Calculations on WC (space group P4/nmm) with SCAN (remark: doubtful: it includes the strain energy of another functional's geometry) yield an energy of formation of 0.37 eV per atom. Measurements on WC (hexagonal, P-6m2) find a formation enthalpy of -38.1 kJ/mol (298 K, error above 10%).
Calculations on orthorhombic BaSi2 (P = 6 GPa) with r²SCAN yield a calculated band gap of 0.74 eV. As measured, BaSi2 (orthorhombic, BaSi2 type, Pnma) at ambient pressure has a band gap of 1.3 eV (300 K, indirect; one of two listed values).
With HSE06+D3, we obtain for MgGeO3 (space group P21/m) ([010] axis strained uniaxially by +1.5%) a lattice constant a of 5.516 Å, a lattice constant b of 3.019 Å, a lattice constant c of 7.443 Å, a density of 3.927 g/cm³, a mean distance to the nearest neighbour of 1.789 Å and a shortest distance from Ge to its first shell of neighbours of 1.718 Å. In experiments on unstrained MgGeO3 (ilmenite, R-3), the density is 4.97 g/cm³.
Calculations on HfV8Mo2W (space group P3m1) (P = 10 GPa) with r²SCAN yield a volume of 14.0 Å³ per atom.
With GGA-PBEsol, we obtain for orthorhombic CrB ([001]–[100] shear strain: +4.5%) a density of states within about 0.2 eV of the Fermi level of 0.662 states/eV per atom, a mean Fermi velocity of 3.409 10⁵ m/s, an energy relative to the unstrained cell of 15.35 meV/atom and a shear stress of 13.42 GPa.
With rev-vdW-DF2, we obtain for TcPt3O6 (space group Cmmm) (-1.5% biaxial strain in the (010) plane) a volume of 11.4 Å³ per atom.
With LAK, we obtain for Sn5SSe3Te (space group I4mm) a calculated band gap of 0.23 eV.
Calculations on Co3PtNi2 (space group P2/m) (+2.25% uniaxial strain along [010]) with PBEsol+DMFT yield a largest lasting moment of a d shell in the paramagnet of 1.160 μB, a largest instantaneous moment of a d shell of 1.732 μB and a mass enhancement of the quasiparticles of 2.571.